According to r²SCAN, ThRhGa (P-62m, hexagonal) (remark: without LO-TO splitting) has an ω$_{max}$(Γ) of 209 cm-1.
At the r2SCAN+rVV10 level, HgCdTe$_2$ (Pmn2$_1$, orthorhombic) (remark: without LO-TO splitting) shows an ω$_{max}$(Γ) of 153 cm-1.
According to r²SCAN, K$_3$SmGa$_3$B$_{12}$S$_{12}$I (P6$_3$22, hexagonal) (remark: without LO-TO splitting) has an ω$_{max}$(Γ) of 1008 cm-1.
At the r2SCAN+U level, CrTiMoO$_6$ (P4$_2$nm, tetragonal) (remark: without LO-TO splitting) shows an ω$_{max}$(Γ) of 800 cm-1.
At the r²SCAN level, SrAg$_2$CuF$_6$ (P2$_1$/c, monoclinic) (remark: has imaginary modes; without LO-TO splitting) shows an ω$_{max}$(Γ) of 471 cm-1.
According to r²SCAN, YCrS$_3$ (Pnma, orthorhombic) (remark: without LO-TO splitting) has an ω$_{max}$(Γ) of 349 cm-1.
At the r²SCAN level, MnPd$_7$ (Fm-3m, cubic) (remark: without LO-TO splitting) shows an ω$_{max}$(Γ) of 230 cm-1.
According to r²SCAN, Cd$_3$O$_2$Cl$_2$ (P2$_1$/c, monoclinic) (remark: without LO-TO splitting) has an ω$_{max}$(Γ) of 508 cm-1.
According to PBEsol+U, VF$_4$ (P2$_1$/c, monoclinic) (remark: without LO-TO splitting) has an ω$_{max}$(Γ) of 773 cm-1.
At the r2SCAN+U+rVV10 level, hexagonal RbMnCl3 (P63/mmc) (remark: has imaginary modes; without LO-TO splitting) shows an ω$_{max}$(Γ) of 313 cm-1.
At the r²SCAN level, Cu$_2$ZrSeS$_2$ (C2/m, monoclinic) (remark: without LO-TO splitting) shows an ω$_{max}$(Γ) of 362 cm-1.
At the r2SCAN+U level, FeV$_3$(PO$_4$)$_6$ (R3, rhombohedral) (remark: without LO-TO splitting) shows an ω$_{max}$(Γ) of 1245 cm-1.